[LDA] PtWNb6 (I4/mmm, tetragonal) (remark: doubtful: it includes the strain energy of another functional's geometry): formation energy per atom = -0.1 eV per atom
[LDA] Sn2HgPbSe4 (C2/m, monoclinic): formation energy per atom = -0.3 eV per atom
[r2SCAN] NiIrW2 (P4/mmm, tetragonal): formation energy per atom = -0.1 eV per atom
[vdW-DF3-opt2] Sn3PbS4 (Cmmm, orthorhombic): formation energy per atom = -0.6 eV per atom
[HSE06] Cu2CdSnS2Se2 (C2): formation energy per atom = -0.5 eV per atom
[HSE06] Cu6MoTi (P4/mmm, tetragonal) (remark: doubtful: it includes the strain energy of another functional's geometry): formation energy per atom = 0.3 eV per atom
[vdW-DF-cx] TiTa4N5 (P-6m2, hexagonal) (remark: doubtful: it includes the strain energy of another functional's geometry): formation energy per atom = -1.7 eV per atom
[r2SCAN+D3(BJ)] ordered MoS1.25Se0.75 (P3m1, trigonal): formation energy per atom = -0.9 eV per atom
[r2SCAN+rVV10] Ru3NbTaZr (P4mm, tetragonal): formation energy per atom = -0.4 eV per atom
[PBEsol] Ni5Mo (Cmmm, orthorhombic): formation energy per atom = -0.1 eV per atom
[PBEsol] PbRb2Se2O8 (R-3m, rhombohedral): formation energy per atom = -1.3 eV per atom
[PET-OMat-S (machine-learned potential)] AgCu2B (R3m, rhombohedral): formation energy per atom = 0.4 eV per atom
[LDA] ZnPd2Ti (I4/mmm, tetragonal) (remark: doubtful: it includes the strain energy of another functional's geometry): formation energy per atom = -0.6 eV per atom
[SevenNet-l3i5 (machine-learned potential)] InY2P (R-3m, rhombohedral): formation energy per atom = -1.0 eV per atom
[PBEsol] Mo2CSi (P63/mmc): formation energy per atom = -0.2 eV per atom
[vdW-DF-cx] TiSrSi2O7 (Cmcm, orthorhombic) (remark: doubtful: it includes the strain energy of another functional's geometry): formation energy per atom = -3.1 eV per atom
[r2SCAN] V4CoZn (P4/mmm): formation energy per atom = 0.0 eV per atom
[SevenNet-0 (machine-learned potential)] SnBaSb2O8 (P-3m1, trigonal): formation energy per atom = -1.6 eV per atom
[SOGGA11] FeSrF6 (R-3, rhombohedral) (remark: doubtful): formation energy per atom = -2.6 eV per atom
[r2SCAN] TaZnNi (P63/mmc): formation energy per atom = -0.2 eV per atom
[PET-OMAD-S (machine-learned potential)] CaAgIn2 (R3m): formation energy per atom = -0.3 eV per atom
[HSE06] ordered RbCd0.5Zn0.5As (P-6m2, hexagonal): formation energy per atom = -0.5 eV per atom
[TPSS] ordered CsSbS0.5TeSe0.5 (P1, triclinic) (remark: doubtful: it includes the strain energy of another functional's geometry): formation energy per atom = -0.6 eV per atom
[r2SCAN] FePTe (P21/c, monoclinic): formation energy per atom = -0.2 eV per atom
[RPA@r2SCAN] InPd2Pt (P4/mmm, tetragonal): formation energy per atom = -0.5 eV per atom
[PET-OMat-S (machine-learned potential)] ZnAg2GeTe4 (I-42m, tetragonal): formation energy per atom = -0.2 eV per atom
[PBEsol] PbZnCdO4 (Imma, orthorhombic): formation energy per atom = -1.1 eV per atom
[HSE06] LiGaS2 (lithium thiogallate) (I-42d, tetragonal): formation energy per atom = -1.2 eV per atom
[LDA] ordered Cd0.75Hg0.25S0.75Te0.25 (Cm, monoclinic): formation energy per atom = -0.5 eV per atom
[PBEsol] InCuAgSc (F-43m, cubic): formation energy per atom = -0.3 eV per atom
[PBEsol] AgZnCl3 (P-31m, trigonal): formation energy per atom = -0.8 eV per atom
[PBEsol] Y6C2NO3 (C2/m): formation energy per atom = -2.1 eV per atom